Computed values

Q: What does HSE06 ΔSCF on r²SCAN+rVV10 geometries give for an N atom (in C16H41HfN4; bonded to 2 C and Hf; one of 3 alike) of reacted Hf(NEt2)4 (turned into C16H41HfN4 (with H from the slab, on O)) on hydroxylated monoclinic HfO2(-111) surface (2.3 terminal OH/nm², 2.3 bridging OH/nm²) (surface concentration Γ = 0.57 nm⁻²) (remark: not checked against measurements; other products may be lower)?
A: The ΔBE(N 1s) relative to N bonded to 2 C and Hf in Hf(NEt2)4(g) is -0.60 eV.